Computed values

[DFT-r2SCAN] NiFeAs in P6̄2m, Pt on the Ni site, 1/9 substitution (remark: not the ground state; doubtful): substitutional energy = 0.21 eV
[mBEEF] PtSn₂TaSe₈ in P3m1, S on the Se site (site 5 of 8), 1/32 substitution (remark: doubtful: it includes the strain energy of another functional's geometry): substitutional energy = 0.08 eV
[PET-OMat-S (machine-learned potential)] Zr₄HfC₂N₃ in I4mm, Ta on the Zr site (site 3 of 4), 1/20 substitution: substitutional energy = 0.55 eV
[HSE06+D3(BJ)] ordered SnS₁.₂Se₀.₈ in Cm, Al on the Sn site (next to 6 S), 1/10 substitution: substitutional energy = -0.37 eV
[DFT-PBEsol] AuCo₂Se₄ in I4₁/amd, Cl on the Se site, 1/16 substitution: substitutional energy = 0.15 eV
[r2SCAN+SOC] delafossite AlAgO₂ in R3̄m, Rh on the Al site, 1/13 substitution: substitutional energy = 5.82 eV
[DFT-PBEsol] PdPtTi in Pnma, Mg on the Ti site, 1/8 substitution: substitutional energy = 0.82 eV
[MACE-MPA-0 (machine-learned potential)] PdSO₄ in C2/c, H on the O site (site 2 of 2), 1/32 substitution: substitutional energy = 2.29 eV
[DFT-r2SCAN] Bi₂UO₆ in P3̄m1, Pb on the Bi site, 1/8 substitution (remark: doubtful: it includes the strain energy of another functional's geometry): substitutional energy = 1.06 eV
[DFT-r2SCAN] hexagonal Sb₂Te in P3̄m1, P on the Sb site (site 2 of 3), 1/24 substitution (remark: doubtful: it includes the strain energy of another functional's geometry): substitutional energy = 0.85 eV
[rVV10] BiSe₂ in P1̄, Sn on the Bi site, 1/12 substitution: substitutional energy = 0.23 eV
[optPBE-vdW] SnHf₂Pb₃O₉ in P3m1, Au on the Pb site (site 3 of 3), 1/9 substitution (remark: doubtful: it includes the strain energy of another functional's geometry): substitutional energy = 4.28 eV